{"compound": "CaSrF2Br2", "space_group": "#2", "method": "r²SCAN", "static εr": 7}
{"compound": "anatase-type ZrO2", "space_group": "#141", "method": "GGA-PBEsol", "static εr": 16, "experimental value": "ZrO2 (phase not stated): static permittivity 25 (gate dielectric)"}
{"compound": "Ba2Mg2Te3Se", "space_group": "Pm", "method": "r²SCAN", "static εr": 17}
{"compound": "Cu4ZrS4", "space_group": "I-42m", "method": "r²SCAN+D3(BJ)", "static εr": 10}
{"compound": "AlCa3O4F", "space_group": "#140", "method": "r²SCAN", "static εr": 27}
{"compound": "BaHBrCl", "space_group": "#6", "method": "r²SCAN+D4", "static εr": 8}
{"compound": "ScCs2Cl5", "space_group": "#123", "method": "r²SCAN", "static εr": 6}
{"compound": "Rh2Ti2AsP", "space_group": "#115", "system": "with the lattice vectors of Zr2Rh2AsP", "method": "GGA-PBEsol", "remark": "doubtful", "static εr": 31}